Simulation summary

Q: What does PET-OMAD-S (machine-learned potential) give for Ru₄SbAs₃S₄ (P1)?
A: The E_f is -0.51 eV per atom.

Q: What does GGA-PBEsol give for LaCu₂Au (Cmcm)?
A: The volume is 19.5 Å3/atom.

Task: estimate the PET-OMat-S (machine-learned potential) result for BaSr₃La₄N₄Se₄ (P1).
Answer: E_f -1.61 eV per atom

Q: What does MACE-MPA-0 (machine-learned potential) give for the (100) NpAsTe surface (P4/nmm) (6.1 Å thick layer)?
A: The γ_surf is 0.97 J/m².

Q: What does MACE-MPA-0 (machine-learned potential) give for PdZn₅ (Amm2)?
A: The frequency of the lowest Γ-point optical mode (negative values denote imaginary frequencies) is 70.29 cm^-1.

Q: What does GGA-PBEsol give for the (010) Ba₃Ga₂Ge₂ surface (Immm) (7.5 Å thick layer)?
A: The density of states N(E) averaged over approximately EF ± 0.2 eV is 0.716 states/eV per atom.

Q: What does GGA-PBEsol give for LaSc3O6 (R3)?
A: The B0 is 159 GPa.

Q: What does HSE12s give for Sc₃ZnO (Pm-3m)?
A: The density of states N(E) averaged over approximately EF ± 0.4 eV is 0.382 states/eV per atom.